Si(100)-(2×1), with one Cl on each dimer atom, then modified (Cl replaced by F: 0.8 per nm²), recoil ejection of SiF from the surface, kick along the outward normal to the group SiF as a whole, which has 3 Si-Si bonds to the surface and whose Si lies 1.95 Å below the highest atom, 1.18 nm² cell at 0 K, one trajectory after a recoil of 8.288 eV / r2SCAN molecular dynamics / height gain of the SiF after 105.31 fs: 3.54 Å / height gain of the SiF after 128.18 fs: 4.01 Å